r²SCAN molecular dynamics predicts that the recoil ejection of Cl from the surface of HCl-dosed clean amorphous HfO₂, 0.8 HCl/nm² (topmost Cl, bonded to 1 surface Hf atom, initial velocity along the outward normal, 1.19 nm² supercell, T = 0 K) (remark: not checked against measurements; it probably comes clear as an ion, and the cost of making it neutral is counted; a learned potential made the glass; from the kinematics of one elastic head-on hit from behind, so not a sputtering threshold) has a He ion energy at which the maximum energy transfer equals the threshold recoil energy of 16.6 eV, a Ne ion energy at which the maximum energy transfer equals the threshold recoil energy of 6.56 eV, an Ar ion energy at which the maximum energy transfer equals the threshold recoil energy of 6.09 eV, a Kr ion energy at which the maximum energy transfer equals the threshold recoil energy of 7.26 eV, a Xe ion energy at which the maximum energy transfer equals the threshold recoil energy of 9.06 eV and a threshold incident electron energy Eth for knock-on ejection of 90.1 keV.